Simulation summary

compound; space group; functional; remark; energy of mixing from ZrPd2Sn and ZrAg2Sn in the Fm-3m structure [meV/atom]
SnPdAgZr; F-43m, #216; DFT (PBEsol); doubtful; -26.62
Zr2Ag3PdSn2; Pn-3m; HISS; doubtful: the cell and its end members may not have kept one structure; -11.88